[a fit to the RPA's screening (on r2SCAN's bands)] C6N4 in P21/c: range-separation parameter = 1.26 Å⁻¹